Computed values

Within HSE06 + SOC, the In0.625Al0.375As0.75Sb0.25/In0.5625Al0.4375As0.75Sb0.25 interface on GaSb(001) is found to have an electron barrier from the first layer into the second of 0.0719 eV, a hole barrier from the first layer into the second of 0.0673 eV, a calculated first layer's gap of 0.676 eV and a calculated second layer's gap of 0.816 eV.
Al(110) deposited on BaZnO2(01-12) was studied in r2SCAN+rVV10 with HSE06 band edges (remark: this method failed a lab check: a barrier's change between two metals on one substrate), where its electron barrier equals 1.71 eV and its hole barrier equals 2.27 eV.
a film of Li(100) on Nb3Sn(100), lattice match 4 was studied in r2SCAN+rVV10, where its work of separation equals 1.83 J/m², its shortest distance across equals 2.76 Å and its contact potential equals -1.19 eV.
a film of Mo(110) on Ti5Te4(100) was studied in r2SCAN+rVV10, where its work of separation equals 1.52 J/m², its shortest distance across equals 2.65 Å and its contact potential equals 0.864 eV.
a film of Pt(110) on Co2AlSi2(01-11), lattice match 3 was studied in r2SCAN+rVV10, where its work of separation equals 4.31 J/m², its shortest distance across equals 2.28 Å and its contact potential equals 0.702 eV.
Within r2SCAN+rVV10 with HSE06 band edges, Zr2Si(001) deposited on MgO(100) (remark: this method failed a lab check: a barrier's change between two metals on one substrate) is found to have an electron barrier of 1.92 eV and a hole barrier of 4.77 eV.
the AlAs0.375Sb0.625/InAs0.6875P0.3125 interface on InP(001) was studied in HSE06 + SOC, where its electron barrier from the first layer into the second equals -0.935 eV, its hole barrier from the first layer into the second equals 0.152 eV, its calculated first layer's gap equals 1.41 eV and its calculated second layer's gap equals 0.631 eV.
AgAlS2(110) on ZnF2(110) was studied in r2SCAN+rVV10 with HSE06 band edges, where its valence offset (film less substrate) equals 3.94 eV and its conduction offset (film less substrate) equals 0.978 eV.
Within r2SCAN+rVV10, a film of K2Se(110) on GaP(110) is found to have a work of separation of 0.664 J/m², a shortest distance across of 2.47 Å and an interface dipole of -2.53 eV.
F-43m GaSb(110) on Fm-3m LiF(100), fit 2 was studied in r2SCAN+rVV10 with HSE06 band edges, where its valence offset (film less substrate) equals 4.87 eV and its conduction offset (film less substrate) equals -6.36 eV.
Within r2SCAN meta-GGA, a Sr5Ge3 contact to Ge(001) is found to have an interface energy of 0.0348 J/m².
Sc4Pb2O in I4/mmm, #139 was studied in r2SCAN meta-GGA, where its density equals 6.98 g/cm³, its energy above competing phases equals 62 meV/atom, its cohesive energy equals 4.82 eV/atom and its states at Fermi level equals 0.41 per eV per atom.
a film of cubic PbTiO3(100) on MgO(100) was studied in r2SCAN+rVV10, where its work of separation equals 0.802 J/m², its shortest distance across equals 1.89 Å and its interface dipole equals 0.497 eV.
Within r2SCAN+rVV10, a film of Co2FeAl(110) on Al(110) is found to have a work of separation of 3.58 J/m², a shortest distance across of 2.38 Å and a contact potential of 0.653 eV.
a film of Dy(0001) on RuAs2(001) was studied in r2SCAN+rVV10 (remark: this method failed a lab check: work of separation), where its work of separation equals 3.76 J/m².
Ag on CdSe(10-10) was studied in r2SCAN meta-GGA, where its interface energy equals 0.387 J/m².